Computed values

crystal, theory, remark, result
PtSn2/AlN(000-1) interface, r2SCAN with HSE06 band edges, this method failed its lab check, electron barrier 3.07 eV; hole barrier 2.54 eV
R-3c Ni3C(01-12) on Pnma SnS(100), r2SCAN+rVV10, this method failed a lab check: work of separation, work of separation 2.36 J/m²
Cmcm ZrSi(010) on P212121 Ag2SiO3(001), r2SCAN+rVV10, -, shortest distance across 1.72 Å; interface dipole -0.64 eV
tetragonal Ba2Nb5O9(001)/L12 CuAu3(100) junction, r2SCAN+rVV10, -, work of separation 1.82 J/m²; shortest distance across 3.49 Å; contact potential -2.71 eV